Q: What does DFT (PBE) give for cubic LuLiRb2Cl6 (Fm-3m)?
A: The cell volume per atom is 28.0 Å^3/atom.